First-principles data

compound & symmetry & method & electronic DOS at the Fermi energy [per eV per atom] \\
\hline
Ba$_2$ZnGa$_4$Ge$_3$ & P$\bar{4}$m2 & DFT (r2SCAN) & 0.26 \\
SrPdAs$_2$ & Cmcm & DFT (r2SCAN) & 0.31 \\
BaTl$_2$Sb & P4mm & r²SCAN+rVV10 & 0.25 \\
Sc$_3$Ag$_2$ & P4/mmm & DFT (r2SCAN) & 0.77 \\